First-principles data

crystal	case	method	remark	result
pristine Ir(111)	C atom (bonded to O, and to Ir of the surface) of intact adsorbed CO, coverage 0.98 per nm²	r²SCAN+rVV10	-	bond length C-O 1.15 Å; bond length C-Ir (to the surface) 1.83 Å; height above the adsorbate-free surface's top heavy atom 2.1 Å
pristine RuAl(110)	C atom (in CO; bonded to O, and to 2 Ru of the surface) of reacted tricarbonyl(2,3-dimethylbutadiene)ruthenium (split into C8H10O2Ru (on Al and Ru) and CO (on Ru)), coverage 1.00 per nm²	r²SCAN+rVV10	other products may be lower	bond length C-O 1.19 Å; shortest bond length C-Ru (to the surface) 1.98 Å; longest bond length C-Ru (to the surface) 2.06 Å; height above the adsorbate-free surface's top heavy atom 1.5 Å
clean (-111)-oriented monoclinic HfO2 surface	C atom (bonded to O and 2 C) of intact adsorbed acetylacetone (enol), coverage 0.76 per nm²	r²SCAN+rVV10	at best metastable, as a reacted form is lower	bond length C-O 1.31 Å; shortest bond length C-C 1.39 Å; longest bond length C-C 1.50 Å; height above the adsorbate-free surface's top heavy atom 1.3 Å
Mo(110) surface with a 1/2 ML (2×1) oxygen overlayer in threefold sites	C atom (in CO; bonded to O, and to 2 Mo of the surface) of reacted Mo(CO)6 (split into C5MoO5 (on Mo and O) and CO (on Mo)), coverage 0.89 per nm²	r²SCAN+rVV10	other products may be lower	bond length C-O 1.16 Å; shortest bond length C-Mo (to the surface) 2.01 Å; longest bond length C-Mo (to the surface) 2.50 Å; height above the adsorbate-free surface's top heavy atom 0.6 Å
Ru(0001) surface with a 1/4 ML p(2×2) oxygen adlayer in hcp hollow sites	C atom (bonded to O and Ru, and to 3 Ru of the surface; one of 3 alike) of intact adsorbed tricarbonyl(2,3-dimethylbutadiene)ruthenium, coverage 0.99 per nm²	r²SCAN+rVV10	at best metastable, as a reacted form is lower	bond length C-O 1.24 Å; bond length C-Ru 2.00 Å; shortest bond length C-Ru (to the surface) 2.17 Å; longest bond length C-Ru (to the surface) 2.22 Å; height above the adsorbate-free surface's top heavy atom 0.5 Å
beta-gallium sesquioxide	carbon at the oxygen position, charge 0, at a 3-fold site of O, Cs symmetry	RPBE at r²SCAN's lattice	-	bond length C-O (at the defect) 1.601 Å
bare CoSi2(111), ending in a Si-Co-Si trilayer	C atom (in CO; bonded to O, and to Co of the surface) of reacted Mo(CO)6 (split into C5MoO5 (on Co and Si) and CO (on Co)), coverage 0.91 per nm²	r²SCAN+rVV10	other products may be lower	bond length C-O 1.15 Å; bond length C-Co (to the surface) 1.73 Å; height above the adsorbate-free surface's top heavy atom 1.4 Å
amorphous SiO2 with 4.1 OH per nm²	C atom (in a molecule with no bond to the surface; bonded to O and Co; one of 2 alike) of intact adsorbed CoCp(CO)2, coverage 0.69 per nm²	r²SCAN+rVV10	one small patch, and a learned potential made the glass; the surface is metastable, as it has a lower form	bond length C-O 1.15 Å; bond length C-Co 1.72 Å; height above the adsorbate-free surface's top heavy atom 1.2 Å
pristine TiN(100)	C atom (bonded to O and Mo; one of 5 alike) of intact adsorbed Mo(CO)6, coverage 0.86 per nm²	r²SCAN+rVV10	-	bond length C-O 1.14 Å; bond length C-Mo 2.10 Å; height above the adsorbate-free surface's top heavy atom 4.6 Å
pristine (010) facet of Pnma NiSi (smallest lattice constant b)	C atom (in C2F3O; bonded to O and C, and to Si and Ni of the surface) of reacted CF3COOH (split into OH (on Si) and C2F3O (on Ni and Si)), coverage 0.89 per nm²	r²SCAN+rVV10	the thin slab distorts; the surface is metastable, as it has a lower form; other products may be lower	bond length C-O 1.39 Å; bond length C-C 1.50 Å; bond length C-Si (to the surface) 1.86 Å; bond length C-Ni (to the surface) 2.11 Å; height above the adsorbate-free surface's top heavy atom 1.3 Å
gaseous tris(acetylacetonato)iridium (Ir(acac)3)	C atom (bonded to O and 2 C; one of 6 alike), isolated molecule	r²SCAN+rVV10	-	bond length C-O 1.28 Å; shortest bond length C-C 1.40 Å; longest bond length C-C 1.50 Å
Si3N4(0001) (β phase, NH2: 6.0 nm⁻², NH: 6.0 nm⁻²)	C atom (in CO; bonded to O, and to N and Si of the surface) of reacted CO (turned into CH2NO (with NH2 from the slab, on Si)), coverage 0.67 per nm²	r²SCAN+rVV10	other products may be lower	bond length C-O 1.23 Å; bond length C-N (to the surface) 1.36 Å; bond length C-Si (to the surface) 1.94 Å; height above the adsorbate-free surface's top heavy atom 0.3 Å
pristine NiAl(110)	C atom (bonded to O and Cr; one of 4 alike) of intact adsorbed Cr(CO)6, coverage 1.08 per nm²	r²SCAN+rVV10	at best metastable, as a reacted form is lower	bond length C-O 1.14 Å; bond length C-Cr 1.91 Å; height above the adsorbate-free surface's top heavy atom 2.8 Å
pristine AlN(10-10)	C atom (bonded to O, and to Al of the surface) of intact adsorbed CO, coverage 1.08 per nm²	r²SCAN+rVV10	-	bond length C-O 1.13 Å; bond length C-Al (to the surface) 2.15 Å; height above the adsorbate-free surface's top heavy atom 1.7 Å
clean (-111)-oriented monoclinic ZrO2 surface	C atom (bonded to O and 2 C) of intact adsorbed acetylacetone (enol), coverage 0.75 per nm²	r²SCAN+rVV10	at best metastable, as a reacted form is lower	bond length C-O 1.32 Å; shortest bond length C-C 1.35 Å; longest bond length C-C 1.50 Å; height above the adsorbate-free surface's top heavy atom 1.8 Å
clean Si(100)-p(2×2) with buckled dimers	C atom (bonded to O, and to Si of the surface) of intact adsorbed CO, coverage 0.85 per nm²	r²SCAN+rVV10	-	bond length C-O 1.14 Å; bond length C-Si (to the surface) 1.85 Å; height above the adsorbate-free surface's top heavy atom 1.1 Å
bare alpha-Al2O3 (0001)	C atom (bonded to O and Co; one of 2 alike) of intact adsorbed CoCp(CO)2, coverage 0.73 per nm²	r²SCAN+rVV10	-	bond length C-O 1.17 Å; bond length C-Co 1.68 Å; height above the adsorbate-free surface's top heavy atom 2.7 Å
pristine Cu(111)	C atom (in C5O5W; bonded to O and W; one of 3 alike) of reacted W(CO)6 (split into C5O5W (on Cu) and CO (on Cu)), coverage 1.14 per nm²	r²SCAN+rVV10	other products may be lower	bond length C-O 1.15 Å; bond length C-W 2.06 Å; height above the adsorbate-free surface's top heavy atom 2.8 Å
pristine W(110)	C atom (in C5MoO5; bonded to O and Mo; one of 3 alike) of reacted Mo(CO)6 (split into C5MoO5 (on W) and CO (on W)), coverage 0.88 per nm²	r²SCAN+rVV10	other products may be lower	bond length C-O 1.14 Å; bond length C-Mo 2.06 Å; height above the adsorbate-free surface's top heavy atom 3.0 Å
amorphous InGaZnO4 with 6.9 OH per nm²	C atom (in C5H8InO3; bonded to O and 2 C; one of 2 alike) of the adsorbed product of the step O-In(acac)2* + H2O → O-In(OH)(acac)* + Hacac (earlier: In(acac)3 binds at O-H and loses acac as Hacac), coverage 0.86 per nm²	r²SCAN+rVV10	one small patch, and a learned potential made the glass; the surface is metastable, as it has a lower form; the product may have lower forms	bond length C-O 1.29 Å; shortest bond length C-C 1.39 Å; longest bond length C-C 1.50 Å; height above the adsorbate-free surface's top heavy atom 0.4 Å